Computed values

| Compound | Symmetry | System | Functional | Result |
|---|---|---|---|---|
| CoInPd4 | Pm | - | DFT (LDA) | density of states within about 0.2 eV of the Fermi energy 1.030 states/eV per atom; spin polarisation in the vicinity of the Fermi level -55.46 %; maximum local spin moment 1.838 μ_B |
| Cd2ScPd3 | P4/mmm | - | BEEF-vdW | incompressibility 100 GPa |
| Sc4In2GaN7 | I4mm | +2.4% uniaxial strain along [001] | DFT (r2SCAN) | strain energy Es 4.931 meV/atom; stress along the uniaxial loading direction (positive for tension) 5.612 GPa |
| Ta4Co5 | I4/mmm | - | MS-PBEl | computed bandgap 0.00 eV |
| Ru2RhNi2Co5 | R-3m | - | SevenNet-l3i5 (machine-learned potential) | C11 358.4 GPa; C12 180.4 GPa; C13 147.8 GPa; C33 408.5 GPa; C44 37.87 GPa |
| SrSnZr2O6 | R3 | - | MACE-MPA-0 (machine-learned potential) | enthalpy of formation -2.93 eV per atom |
| TiBi2FeO6 | R-3 | - | LAK | magnetization M 0.40 μB/atom |
| CoNi4 | I4/m | +1.5% shear strain between [110] and [001] | DFT (PBEsol) | average nearest-neighbor distance 2.425 Å; minimum first-shell distance around Co 2.428 Å; distance from Co to its farthest first-shell neighbor 2.461 Å |